{"compound": "MoO2Cl2 adsorbed on Mo(110)-(2×1)-O with 0.5 ML O in threefold hollows", "system": "molecular adsorbate, areal density 0.89 nm⁻²", "method": "RPA@PBEsol//r2SCAN+rVV10", "remark": "not checked against measurements; partly dissociated, with a bond stretched by over 18%", "energy of adsorption, negative when adsorption is favorable [eV]": -2.16}
{"compound": "H2S adsorbed on bare cubic TaN(100), distorted", "system": "coverage 0.65 per nm², intact", "method": "RPA@PBEsol//r2SCAN+rVV10", "remark": "not checked against measurements; the program warned about an electronic state; the thin slab distorts; the surface is metastable, as it has a lower form; at best metastable, as a reacted form is lower in r2SCAN+rVV10", "energy of adsorption, negative when adsorption is favorable [eV]": -0.68}
{"compound": "WOF4 adsorbed on hydroxylated α-Al2O3(0001) with 15.3 × 10¹⁴ bridging OH per cm²", "system": "molecular adsorbate, areal density 0.73 nm⁻²", "method": "HSE06-D3//r2SCAN+rVV10", "remark": "not checked against measurements", "energy of adsorption, negative when adsorption is favorable [eV]": -1.48}
{"compound": "acetylacetone (Hacac) adsorbed on the Ru(0001) surface", "system": "Hacac: acetylacetone (enol)", "method": "optB88-vdW//rev-vdW-DF2", "remark": "the same calculation in rev-vdW-DF2 missed its lab check", "E_ad (negative = bound) [eV]": -1.73, "ΔE_form with CH4, H2O and H2 gases as the energy reference [eV]": 3.49}
{"compound": "MoF6 on Cl-terminated Si0.5Ge0.5(100)-(2×1), with one Cl per dimer atom", "system": "molecular adsorbate, areal density 0.82 nm⁻²", "method": "r2SCAN+rVV10", "remark": "not checked against measurements; the gap nearly closes, so it's sensitive to the cell and method; one random arrangement of the alloy", "energy of adsorption, negative when adsorption is favorable [eV]": -0.29}
{"compound": "HfI4 adsorbate on a bare silicon (100) substrate, p(2×2) buckled-dimer surface", "system": "molecular adsorbate, areal density 0.85 nm⁻²", "method": "r2SCAN+rVV10", "remark": "this method missed its lab check", "energy of adsorption, negative when adsorption is favorable [eV]": -2.31}
{"compound": "NEt3 adsorbed on amorphous Si3N4 with 4.3 NH2 and 4.3 NH per nm²", "system": "molecular adsorbate, areal density 0.86 nm⁻²", "method": "rev-vdW-DF2//r2SCAN+rVV10", "remark": "not checked against measurements; one small patch, and a learned potential made the glass; the surface is metastable, as it has a lower form", "energy of adsorption, negative when adsorption is favorable [eV]": -0.61}
{"compound": "atomic O adsorbed on bare Ge(100), with buckled dimers (p(2×2))", "system": "coverage 0.78 per nm²", "method": "rev-vdW-DF2//r2SCAN+rVV10", "remark": "the same calculation in r2SCAN+rVV10 missed its lab check; a bond of the surface opens", "energy of adsorption, negative when adsorption is favorable [eV]": -5.55, "adsorption energy relative to ½ O2 [eV]": -2.47}
{"compound": "CH4/α-quartz SiO2(0001) (bare, Si–O–Si-terminated)", "system": "molecular adsorbate, areal density 0.70 nm⁻²", "method": "ωB97M-V//r2SCAN+rVV10", "remark": "not checked against measurements", "energy of adsorption, negative when adsorption is favorable [eV]": -0.13}
{"compound": "CHF3 on a (2×2)-O overlayer at fcc hollows on Ir(111), θ_O = 1/4 ML", "system": "molecular adsorbate, areal density 0.98 nm⁻²", "method": "rev-vdW-DF2", "remark": "not checked against measurements", "energy of adsorption, negative when adsorption is favorable [eV]": -0.23}
{"compound": "atomic N adsorbed on bare hexagonal La2O3(0001)", "system": "θ = 0.83 nm⁻²", "method": "r2SCAN+rVV10", "remark": "not checked against measurements; a bond of the surface opens", "energy of adsorption, negative when adsorption is favorable [eV]": -1.98, "adsorption energy relative to ½ N2 [eV]": 2.81}
{"compound": "EtCOOH adsorbed on 4H-SiC(0001), with one OH on each top Si atom", "system": "molecular adsorbate, areal density 1.02 nm⁻²", "method": "ωB97M-V//r2SCAN+rVV10", "remark": "not checked against measurements; an idealized termination", "energy of adsorption, negative when adsorption is favorable [eV]": -0.65}
{"compound": "NH2 adsorbed on bare NiSi(010), in the setting Pnma, whose b is the shortest axis", "system": "coverage 0.89 per nm², intact", "method": "r2SCAN+rVV10", "remark": "not checked against measurements; the thin slab distorts; the surface is metastable, as it has a lower form", "energy of adsorption, negative when adsorption is favorable [eV]": -3.59}
{"compound": "AsH3 on clean CoSi2(111) with a Si-Co-Si trilayer termination", "system": "molecular adsorbate, areal density 0.91 nm⁻²", "method": "RPBE", "remark": "not checked against measurements", "energy of adsorption, negative when adsorption is favorable [eV]": -0.52}
{"compound": "atomic H adsorbed on hydroxylated monoclinic ZrO2(-111), with 4.5 bridging OH per nm²", "system": "θ = 0.75 nm⁻²", "method": "HSE06-D3//r2SCAN+rVV10", "remark": "not checked against measurements; a bond of the surface opens", "energy of adsorption, negative when adsorption is favorable [eV]": -1.13, "adsorption energy relative to ½ H2 [eV]": 1.14}
{"compound": "Al(acac)(CH3)2 adsorbed on Co(0001)", "system": "acac: acetylacetonate", "method": "optB88-vdW//rev-vdW-DF2", "remark": "the same calculation in rev-vdW-DF2 missed its lab check", "E_ad (negative = bound) [eV]": -1.28, "formation energy w.r.t. Al(s) + CH4(g) + H2O(g) + H2(g) [eV]": 3.03}